Compound & Symmetry & Case & Method & Remark & Result \\
\hline
an extra H atom in amorphous Ru80P20 & - & in one cell, at the highest saddle of the easiest endless path, with nearby atoms Ru 1.70, Ru 1.72, Ru 1.82 Å away & r2SCAN meta-GGA & a learned potential made the glass & Bader charge of H -0.18 e; rough partial volume of H 3.3 Å³; largest displacement of a host atom (one of Ru) 0.37 Å \\
HfB2 & P6/mmm & H trapped at a vacancy of B, H next to 1 B & r2SCAN meta-GGA & - & Bader charge of H -0.59 e; Bader volume of H 4.5 Å³ \\
Ta5N6 & P63/mcm & migration of the H interstitial, at the highest saddle for diffusion along [001], H next to 1 N & r2SCAN meta-GGA & the real crystal is probably full of vacancies, unlike this ideal one & Bader charge of H -0.06 e; Bader volume of H 3.1 Å³ \\
an extra H atom in amorphous W64B20N16 & - & in one cell, at the most stable site, with nearby atoms W 1.85, W 1.88, B 2.26 Å away & r2SCAN meta-GGA & a learned potential made the glass & Bader charge of H -0.40 e; rough partial volume of H 1.1 Å³; largest displacement of a host atom (one of B) 0.16 Å \\